* CuBr2 (C2/m), 2D sheet, layer count 1: SevenNet-0 (machine-learned potential) (remark: doubtful: it includes the strain energy of another functional's geometry) ΔH_f -0.41 eV atom⁻¹
* Ba2In2O5 (C2/m): hybrid DFT (HSE06) ΔH_f -2.10 eV atom⁻¹
* AgCl4 (C2/m): rev-vdW-DF2 ΔH_f -0.30 eV atom⁻¹
* CaTiIr2Ge (I-4m2): hybrid DFT (HSE06) (remark: doubtful: it includes the strain energy of another functional's geometry) ΔH_f -0.75 eV atom⁻¹
* TaNbPd (P4/nmm): r2SCAN+SOC ΔH_f -0.27 eV atom⁻¹
* GaSnTe (R-3m): HSE06+D3(BJ) (remark: doubtful: it includes the strain energy of another functional's geometry) ΔH_f -0.18 eV atom⁻¹
* CuAg6Pd5Sn4 (Fmm2): hybrid DFT (HSE06) (remark: doubtful: it includes the strain energy of another functional's geometry) ΔH_f -0.30 eV atom⁻¹
* MgAlGaHfO6 (R3): WC (remark: doubtful: it includes the strain energy of another functional's geometry) ΔH_f -2.81 eV atom⁻¹
* BiSbSeTe2 (Cm), 2D sheet, layer count 1: HSE06+D3(BJ) (remark: doubtful: it includes the strain energy of another functional's geometry) ΔH_f -0.13 eV atom⁻¹
* Au2SbF8 (C2/m): r2SCAN+D3(BJ) (remark: doubtful: it includes the strain energy of another functional's geometry) ΔH_f -1.65 eV atom⁻¹
* Ti4RhPd (P4/mmm): hybrid DFT (HSE06) (remark: doubtful: it includes the strain energy of another functional's geometry) ΔH_f -0.64 eV atom⁻¹
* La6AlTe2 (P-62m): PET-MAD-S 1.6 (machine-learned potential) ΔH_f -0.87 eV atom⁻¹
* Ba2SrB2O6 (C2/m): DFT (r2SCAN) ΔH_f -3.05 eV atom⁻¹
* Tl2TiCl2Br4 (C2/m): vdW-DF2 (remark: doubtful: it includes the strain energy of another functional's geometry) ΔH_f -1.46 eV atom⁻¹
* Al2PN (Cm): DFT (r2SCAN) ΔH_f -1.03 eV atom⁻¹
* Mn2Fe2Ni3 (R3m): MACE-MPA-0 (machine-learned potential) ΔH_f 0.04 eV atom⁻¹
* Hf6NO (P-31c): BLYP (remark: doubtful: it includes the strain energy of another functional's geometry) ΔH_f -1.13 eV atom⁻¹
* BaRhB (P4/nmm): PET-OMat-S (machine-learned potential) ΔH_f -0.37 eV atom⁻¹
* HfZrTi6Mn4 (I4/mmm): hybrid DFT (HSE06) ΔH_f 0.34 eV atom⁻¹
* In3AlAs4 (P3m1): DFT (r2SCAN) ΔH_f -0.42 eV atom⁻¹
* TaVWSi6 (Fmm2): PET-MAD-S 1.6 (machine-learned potential) ΔH_f -0.35 eV atom⁻¹
* Sc2Cr2CSi2 (C2/m): DFT (r2SCAN) ΔH_f -0.57 eV atom⁻¹
* Sc4Zn3Si (R-3m): r2SCAN+D3(BJ) (remark: doubtful: it includes the strain energy of another functional's geometry) ΔH_f -0.52 eV atom⁻¹
* HfZr3Mo4Si4 (Pm): DFT (PBEsol) ΔH_f -0.77 eV atom⁻¹
* La3FeAl3Si2 (P-62m): PET-OMat-S (machine-learned potential) ΔH_f -0.54 eV atom⁻¹
* Sb6Se2Te7 (Cm), 2D sheet, layer count 1: SevenNet-0+D3(BJ) (machine-learned potential) ΔH_f -0.11 eV atom⁻¹
* CuMnBiSe3 (P21/m): hybrid DFT (HSE06) (remark: not the ground state; doubtful: it includes the strain energy of another functional's geometry) ΔH_f -0.51 eV atom⁻¹
* Rb2MnF5 (P4/mmm): TM (remark: not the ground state) ΔH_f -2.79 eV atom⁻¹
* In6N3PAs2 (P31m): DFT (r2SCAN) ΔH_f 0.00 eV atom⁻¹
* La4YSe5 (I4/m): hybrid DFT (HSE06) (remark: doubtful: it includes the strain energy of another functional's geometry) ΔH_f -2.15 eV atom⁻¹
* RuRh3 (P63/mmc): SG4 ΔH_f 0.04 eV atom⁻¹
* MgHg2Te3 (Imm2): MACE-MPA-0 (machine-learned potential) ΔH_f -0.42 eV atom⁻¹